Simulation summary

Crystal  Symmetry  Case  Method  Remark  Result
Ra2AuO3  -  (001)-cut slab, thickness ≈ 13 Å, indices referred to the ordered cell, Sr substituted for the outermost Ra  TM  -  work function 2.11 eV
BaZnIn4  P21/m  -  vdW-DF-cx  -  density of states within about 0.4 eV of the Fermi level 0.391 states/eV per atom
KAuS3  C2/c  point defect Sr_K, on 1 of 6 sublattice sites  r2SCAN meta-GGA  doubtful: a missing or small moment may come from starting with too little spin, or none  substitution energy -0.56 eV
HfSnPt2Se8  P2/m  Ga substituting for Pt (site 2 of 2), 1 in 4  rev-vdW-DF2  -  calculated gap between filled and empty levels 0.000 eV
(111)-oriented Ti3Sb surface  Pm-3m  9.5 Å slab  DFT-LDA  doubtful: it includes the strain energy of another functional's geometry  surface energy 1.52 J/m2
BaMgBiH  P4/nmm  -  DFT (PBEsol)  -  elastic constant C13 22.99 GPa; elastic constant C33 35.40 GPa; elastic constant C44 30.78 GPa; Poisson's ratio (Hill average) 0.213; longitudinal speed of sound in a polycrystal 3.263 km/s; transverse speed of sound in a polycrystal 1.970 km/s
TaMo3S7Se  P3m1  point defect Cl_Se, on 1 of 4 sublattice sites  BEEF-vdW  -  density of states within about 0.4 eV of the Fermi level 0.306 states/eV per atom
(001)-oriented TaNb11 surface  Immm  4.9 Å slab  r²SCAN+SOC  doubtful: it includes the strain energy of another functional's geometry  surface energy 2.34 J/m2
MoAl4  I4/m  -  DFT (PBEsol)  -  lowest optical phonon at the zone centre (negative if imaginary) 200.2 cm⁻¹
Ti13Mo13Si2C24  P1  far pair  SCAN+rVV10  doubtful: the cells may differ in a second way, such as a distortion that only some of them made, so their differences needn't come from the stated change  density of states within about 0.4 eV of the Fermi level 0.110 states/eV per atom
ErNiC2  Amm2  -  PBEsol+SOC  -  density of states within about 0.2 eV of the Fermi level 1.921 states/eV per atom; largest spin moment on one atom 2.398 μB; largest orbital moment on one atom, in size 3.159 μB
CaLa2Pt2  P4/mbm  point defect V_La (q = 0), simulation box of 30 atoms  DFT (PBEsol)  -  density of states within about 0.4 eV of the Fermi level 0.730 states/eV per atom
BaAgCrTe3  P21/m  -  HISS  -  net magnetic moment 0.50 μB/atom
Y8Ti  I4/mmm  -  r²SCAN+D3(BJ)-ATM+SOC  doubtful: it includes the strain energy of another functional's geometry  formation energy 0.14 eV/atom
(010)-oriented Li2NbO3 surface  C2/m  8.8 Å slab  HSE12+SOC  doubtful: it includes the strain energy of another functional's geometry  surface energy 1.72 J/m2
NaCl-type neptunium nitride  -  point defect Ti_Np, on 1 of 16 sublattice sites  r2SCAN meta-GGA  -  density of states within about 0.4 eV of the Fermi level 0.910 states/eV per atom; spin polarisation near the Fermi level 56.57 %; net spin moment of the cell 54.31 μB; largest spin moment on one atom 3.125 μB
ordered HfS1.5Te0.5  -  point defect V_S (q = 0) (site 1 of 3) in a sheet, 36-site supercell, all Δμ = 0 relative to the elemental phases  optB88-vdW  doubtful: it includes the strain energy of another functional's geometry  formation energy 4.23 eV
(11-20)-oriented CdZn2S2Te surface  P3m1  6.1 Å slab  HISS  -  calculated band gap 2.96 eV
Ag4Zn2Ga5  C2/m  (110) surface, 8.7 Å film  HSE06 hybrid DFT  -  calculated band gap 0.00 eV
Ti2Co3Ga  P-3m1  -  r2SCAN meta-GGA  -  net magnetic moment 0.33 μB/atom
HfZr5In6  Immm  -  GAM  -  density of states within about 0.4 eV of the Fermi level 0.750 states/eV per atom
Cs5AuAs2  R-3m  -  r2SCAN meta-GGA  -  volume 40.4 Å³/atom
PdAu3In2  C2/m  point defect Cd_Au (next to 8 Au, 3 In and 1 Pd), on 1 of 18 sublattice sites  r²SCAN+SOC  -  density of states within about 0.4 eV of the Fermi level 0.304 states/eV per atom
OsO2Cl2  I4/mmm  two-dimensional crystal, thickness of 3 layers  HISS  doubtful: this k-mesh is coarse for a metal  work function 7.48 eV
IrRh2In4  R-3m  -  MACE-MPA-0 (machine-learned potential)  without LO-TO splitting  highest zone-center phonon frequency 178 cm-1
ordered In0.2Al0.8P0.6As0.4  Imm2  -  DFT-LDA  doubtful: it includes the strain energy of another functional's geometry  formation energy -0.48 eV/atom
Hf3W3C4Si2  P3m1  point defect W_Hf (q = 0) (site 2 of 3), simulation box of 48 atoms  r2SCAN meta-GGA  doubtful: the cells may differ in a second way, such as a distortion that only some of them made, so their differences needn't come from the stated change  largest shift of a host atom 0.288 Å
Ca2Ir4Ga3Sn  P-4m2  neutral Ir vacancy (site 1 of 3), 30-atom cell  r2SCAN meta-GGA  -  density of states within about 0.4 eV of the Fermi level 0.406 states/eV per atom
PbCd3SeS3  Cm  -  PET-MAD-S 1.6 (machine-learned potential)  -  bulk modulus 36 GPa
BaN3Cl  P2_1/m  -  HSE06 hybrid DFT  -  calculated smallest direct gap 5.598 eV
(001)-oriented Ti2Al surface  Pnma  12.6 Å slab  r²SCAN+D3(BJ)  -  work function 3.69 eV
Cd3Zn3SSe5  P3m1  point defect In_Cd (site 3 of 3), on 1 of 9 sublattice sites  optB88-vdW  -  calculated widest gap near the Fermi level 0.465 eV; calculated gap between filled and empty levels 0.000 eV